DFT results

Q: What does HSE06 hybrid DFT give for an O vacancy with one H 3.7 Å away (charge 0; as H on metal; the missing O was bonded to 1 In and 2 Ga; the metals nearest to the vacant site are In at 1.7 Å, Ga at 1.8 Å, In at 2.7 Å, Ga at 2.8 Å and Ga at 3.2 Å) in amorphous phase of In-Ga-Zn-O with 1:2:1 cation stoichiometry (remark: not checked against measurements; a learned potential made the glass; it may ionize in a larger cell)?
A: The energy with respect to the mean of the two adjacent charge states (positive means this state is never stable) is 1.04 eV.

Q: What does r2SCAN on r2SCAN+rVV10 geometries give for a surface Hf atom (bonded to 6 O, and to Cl of the adsorbate; 1.1 Å below the adsorbate-free surface's top heavy atom) beside intact adsorbed BCl3 on monoclinic HfO2(001) hydroxylated to 7.6 bridged OH groups/nm² (adsorbate coverage of 0.95 per nm²)?
A: The ground-state Bader charge of Hf is 2.65 e and the Bader charge of Hf with the core hole (hole charge included) is 2.77 e.

Q: What does ωB97M-V/SMD//B3LYP-D4 give for silicon nitride cluster Si(NH2)2(OH)-NHSiH3, first transition state of aqueous Si-N bond cleavage by water (4 further explicit waters, in pure water, associative path; at this point: Si-O forms)?
A: The Wiberg bond order between the central Si and the leaving N is 0.75, the intrinsic atomic orbital (IAO) charge on the Si center is 1.75 e, the charge of the departing N atom in the intrinsic atomic orbital basis is -1.19 e and the Si-O WBO (bond being formed) is 0.18.

Q: What does HSE06 hybrid DFT give for Ti-site Re in tetragonal TiPbO3 (remark: spin-orbit coupling matters here, and is left out; less sure for a partly filled d or f shell; the host's gap is unsure)?
A: The ε(+3/+2) − E_v is 1.17 eV, the E_c − ε(+3/+2) is 1.95 eV, the ε(+2/+1) − E_v is 1.67 eV, the E_c − ε(+2/+1) is 1.45 eV, the ε(+1/0) − E_v is 1.94 eV and the donor ionization energy (+1/0) is 1.18 eV.

Task: estimate the ωB97X-D3(BJ) result for gaseous Hf(NHSiH2NHSiH2N(CH3)2)(N(CH3)2)2Cp.
Answer: molecular dipole moment 1.29 D

Q: What does HSE06 ΔSCF give for a C atom (bonded to 1 O at 1.42 Å and 3 Si at 1.89 to 1.95 Å; 3.2 Å from the defect's centre; 0.8 Å into the 4H-SiC from the interface at the C face (000-1) of 4H-SiC) at interstitial H (charge +1; 0.2 Å into the amorphous SiO2 from the interface at the C face (000-1) of 4H-SiC) in a stack of nitrided SiO2 on the 4H-SiC{0001} faces (remark: atoms' shifts narrowly missed their lab check; one small model of the interface)?
A: The C 1s core-level shift relative to the same atom in the defect-free structure is 0.58 eV.

Q: What does r2SCAN meta-GGA give for an O atom (bonded to 3 In and 1 Zn; 3.14 Å from the defect) at interstitial H (charge -1; as H on metal; nearest metals In at 1.8 Å, In at 1.8 Å, In at 3.2 Å, In at 3.5 Å and In at 3.6 Å) in amorphous InZnO_x (In/Zn = 2/1) (remark: not checked against measurements; a learned potential made the glass; usually not the lowest form at this charge; includes a lasting rearrangement of the glass; without the cell's charged background, about 0.2 eV higher per unit of positive charge; with the core hole its sign may differ)?
A: The O 1s XPS binding energy shift (initial-state approximation) referenced to the mean of all O sites in the defect-free film is -0.19 eV and the defect-induced initial-state shift in the O 1s binding energy of the same atom is 0.06 eV.

Q: What does r2SCAN on r2SCAN+rVV10 geometries give for the reaction Si-N + H2 → Si-H + H-N of one molecule with one Si-N bond in amorphous Si46N32C26H28 (SiCN:H, [H] = 21 at.%) (one typical site, r(Si–N) = 1.81 Å, CN of attacked Si = 3 N + 1 C, CN of leaving N = 3 Si, θ(Si–N–Si) = 113°, 121° from the reacting bond) (remark: the same calculation in r2SCAN+rVV10 missed its lab check on reaction energies; the glass is a bond-switching model; other bonds change too; this glass's gap and easiest reactions may be those of defects)?
A: The reaction energy ΔE referenced to the isolated molecule and the bare glass, negative if favorable is 1.11 eV.

Q: What does r2SCAN on r2SCAN+rVV10 geometries give for a Cl atom (bonded to Hf; one of 2 alike) of intact adsorbed HfCl4 on clean (110) surface of In0.5Ga0.5As (adsorbate coverage of 0.69 per nm²) (remark: the alloy is an ordered stand-in)?
A: The ground-state Bader charge of Cl is -0.63 e, the Bader charge of Cl with the core hole (hole charge included) is 0.04 e and the gain in QTAIM electron population of the adsorbate due to the core hole (exaggerates the charge transfer) is 0.26.

Task: estimate the RPBE//r2SCAN+rVV10 result for the reaction Mg(C5H5)2(g) → MgC5H5* + C5H5* (dissociative adsorption; MgC5H5 goes to the Ga atom and C5H5 to the N atom) at two top atoms that face each other across a trough (bare Ga and bare N) on GaN(11-20) clean surface (in-plane supercell area 1.14 nm²) (remark: r2SCAN+rVV10 missed its lab check on barriers; a higher saddle may lie on the way; a lower path may exist; crowded by its periodic images; one fragment hasn't reached its own site; the saddle covers only a later part of the step; the saddle covers only part of the step).
Answer: reverse activation barrier E_a(rev) 1.43 eV

Task: estimate the r2SCAN-D4//ωB97X-D3(BJ) result for the gas-phase protolysis Pt(CH3)2(cod) + (CH3)3CNH2 → Pt((CH3)3CNH)(CH3)(cod) + CH4 (cod: 1,5-cyclooctadiene) (remark: the same calculation in ωB97M-V missed its lab check on transition metals' reaction enthalpies).
Answer: Δ_rH(298 K) -9.0 kJ mol⁻¹

Q: What does PBEsol with a finer k-mesh on r2SCAN+rVV10 geometries give for a shorted capacitor of polar (Pca21) Hf0.5Zr0.5O2 (111) between Ru(0001) electrodes (6 cation planes thick, ordered alloy, hcp Ru strained to fit the film, abrupt single-domain model, polarization counted from cubic fluorite, with Sc in place of all the outermost cations and 1/2 O removed for each outermost cation at its top interface) (remark: not checked against measurements)?
A: The net energy change on reversing the polarization from down to up is -0.08 J/m2.

Q: What does HSE06 at r2SCAN's lattice give for F in an interstitial position adjacent to Zr-site Si in monoclinic ZrO2 in P21/c, #14 (charge -1, C1 symmetry, local vibrational mode: the highest of 4, shared by the defect's Si and F) (remark: its lab check passed, but had no case like this)?
A: The harmonic vibrational wavenumber is 1075 cm^-1.

Q: What does rev-vdW-DF2//r2SCAN+rVV10 give for the reaction Cl(g) → Cl(surface) on Ge(111)-Cl surface with 9.6 nm⁻² of additional adsorbed Cl on top of one Cl per top Ge atom (1.25 nm² slab cell) (remark: r2SCAN+rVV10 missed its lab check on metals; a rebuilt layer, which a real surface needn't reach)?
A: The average ΔE of reaction over the coverage range from zero to the present coverage is -2.52 eV.

Q: What does PBEsol on HSE06 geometries give for Al-site Mg adjacent to Al-site Hf in theta-Al2O3 in C2/m, #12 (charge +1, spin 1/2, on the Al site with 6 O at a mean 1.93 Å and the Al site with 6 O at a mean 1.93 Å, about C1 symmetry, nucleus: Mg with 6 O at 1.97 to 2.09 Å, part of the defect, 2.08 Å from the atom with the most spin) (remark: HSE06, which gave the structure, may spread the hole too far)?
A: The ²⁵Mg nuclear quadrupole coupling constant is 4.54 MHz and the integrated spin magnetization in the atom's Voronoi volume is -0.002 electrons.

Q: What does r2SCAN+rVV10 with HSE06 band edges give for Ag in an interstitial position in alpha-GeSe in Pnma, #62 (μ_Ag = 0 eV referenced to elemental Ag) (remark: a lower state may be missing; the defect may not keep this charge in a larger cell; not checked against measurements)?
A: The formation energy at the VBM for charge state +3 is 1.06 eV.